Simulation summary

HSE06 hybrid DFT run on ordered Ga0.25Al0.75P (P-43m, cubic), Nb_Al, atomically ordered alloy finished: d_min(Nb–P), q = +2 = 2.40 Å, off-centre displacement of the Nb atom at charge +2 = 0.02 Å, d_min(Nb–P), q = +1 = 2.42 Å, off-centre displacement of the Nb atom at charge +1 = 0.02 Å, d_min(Nb–P), q = 0 = 2.45 Å, off-centre displacement of the Nb atom at charge 0 = 0.01 Å